With PBEsol, we obtain for Sn4Ge7Si [P3m1, #156] (biaxial ε∥ = -2%, (0001) plane) a D(E) averaged from about 0.4 eV below to about 0.4 eV above EF of 0.195 states/eV per atom and a mean biaxial stress (tension positive) of -2.644 GPa.
Calculations on PtPd5Ge3 [Amm2, #38] with r2SCAN yield a D(E) averaged from about 0.4 eV below to about 0.4 eV above EF of 0.229 states/eV per atom, a largest normal-mode wavenumber at the simulation cell's Brillouin-zone center of 239.0 cm⁻¹ and a ΔE_mix vs. P-62m Pt2Ge and P-62m Pd2Ge of -22.07 meV per atom.
With LDA, we obtain for SnMoS3Se [C2/m, #12] (constrained to the ZrSnS3Se lattice) a D(E) averaged from about 0.4 eV below to about 0.4 eV above EF of 0.605 states/eV per atom.
With PBEsol, we obtain for CuNi2Sn [P4/mmm] a D(E) averaged from about 0.4 eV below to about 0.4 eV above EF of 0.514 states/eV per atom and a largest normal-mode wavenumber at the simulation cell's Brillouin-zone center of 261.5 cm⁻¹.
Calculations on Y10PN [P2/m, #10] (biaxial ε∥ = +1%, (001) plane) with r2SCAN yield a D(E) averaged from about 0.4 eV below to about 0.4 eV above EF of 1.216 states/eV per atom, an E(ε) − E(0) of 2.291 meV per atom and a mean biaxial stress (tension positive) of 1.148 GPa.
Calculations on Pd4Hf3Lu [Cm, #8] with PBEsol yield a D(E) averaged from about 0.4 eV below to about 0.4 eV above EF of 0.681 states/eV per atom and a ΔE_mix vs. Cmcm LuPd and Cmcm HfPd of 11.71 meV per atom.
Calculations on AlTa3C2 MAX phase ([1-100] axis strained uniaxially by +1%) with PBEsol yield a D(E) averaged from about 0.4 eV below to about 0.4 eV above EF of 0.208 states/eV per atom, an E(ε) − E(0) of 1.514 meV per atom and a uniaxial stress σ (positive in tension) of 3.824 GPa.
Calculations on TiNi3 [Fmmm] with LAK yield a D(E) averaged from about 0.4 eV below to about 0.4 eV above EF of 0.872 states/eV per atom.
Calculations on CdSnSe [P3m1] with HSE06 yield a D(E) averaged from about 0.4 eV below to about 0.4 eV above EF of 0.292 states/eV per atom.
Calculations on Hf4S5Te3 [P3m1] (on the lattice of Ti4S5Te3) with LDA yield a D(E) averaged from about 0.4 eV below to about 0.4 eV above EF of 0.318 states/eV per atom.
Calculations on WTa2Ti [Immm, #71] with r2SCAN yield a D(E) averaged from about 0.4 eV below to about 0.4 eV above EF of 1.094 states/eV per atom and a largest normal-mode wavenumber at the simulation cell's Brillouin-zone center of 239.9 cm⁻¹.
With HSE06, we obtain for SnPb5Si4Ge2 [Cm] a D(E) averaged from about 0.4 eV below to about 0.4 eV above EF of 0.051 states/eV per atom and a ΔE_mix vs. Imm2 Sn3Si2Ge and Imm2 Pb3Si2Ge of 11.51 meV per atom.
Calculations on Ga2AlZn3Y6 [Immm, #71] ([001] axis strained uniaxially by +3.6%) with PBEsol yield a D(E) averaged from about 0.4 eV below to about 0.4 eV above EF of 0.655 states/eV per atom, an E(ε) − E(0) of 9.417 meV per atom and a uniaxial stress σ (positive in tension) of 3.804 GPa.
With r2SCAN, we obtain for Pd2Fe2Cr [Fmmm, #69] (remark: doubtful) a D(E) averaged from about 0.4 eV below to about 0.4 eV above EF of 0.708 states/eV per atom, a DOS spin polarization near EF of -41.19 %, a largest normal-mode wavenumber at the simulation cell's Brillouin-zone center of 307.5 cm⁻¹ and a maximum spin magnetic moment on a single atom of 3.234 Bohr magnetons.
With HSE06, we obtain for Al8LaZn3 [P3m1, #156] a D(E) averaged from about 0.4 eV below to about 0.4 eV above EF of 0.386 states/eV per atom.
Calculations on Ca2RuPtO6 [C2/m] with LDA yield a D(E) averaged from about 0.4 eV below to about 0.4 eV above EF of 0.370 states/eV per atom, a DOS spin polarization near EF of -6.24 % and a maximum spin magnetic moment on a single atom of 1.005 Bohr magnetons.